| crystal | system | method | remark | mean length of the stretching bonds [Å] |
|---|---|---|---|---|
| amorphous SiO2 with 4.1 OH per nm² | band of the Si-O stretch of OH bonded to Hf and Si (mixed with the bend of OH bonded to Si; one mode per cell) at the reacting site after the step O-H* + HfCl4 → O-HfCl3* + HCl, 1.5 nm² cell | rev-vdW-DF2 | one small patch, and a learned potential made the glass; the product may have lower forms | 1.687 |
| H-covered Si(001)-2×1 | band of the Ge-H stretch of GeH2 bonded to two Si (the higher in wavenumber of 2 such; one mode per cell) at the reacting site before the step H* + H* → H2(g) (with one atom from each of two neighbouring top atoms that aren't dimerised (SiH-H and GeH-H); each site atom also has an outer H), 2.4 nm² cell | rev-vdW-DF2 | - | 1.544 |